With SevenNet-0+D3(BJ) (machine-learned potential), we obtain for InAl2Sb3 [Imm2] an elastic Debye temperature of 186.2 K.